non-crystalline Ge₁₅P₁₀Te₃₅Se₄₀ by r²SCAN+rVV10 (remark: a learned potential made the glass) => volumetric mass density 4.640 g/cm3, Young's modulus E 16.6 GPa, mean coordination number ⟨r⟩ 2.45, avg. bond length 2.490 Å, energy of formation ΔE_f -0.0206 eV atom⁻¹
non-crystalline Al₀.₅Si₀.₅O₀.₈₅₇N₀.₅₉₅ by r²SCAN+rVV10 (remark: a learned potential made the glass) => volumetric mass density 2.986 g/cm3, Young's modulus E 172 GPa, average cation coordination number 4.18, avg. bond length 1.771 Å, energy of formation ΔE_f -2.24 eV atom⁻¹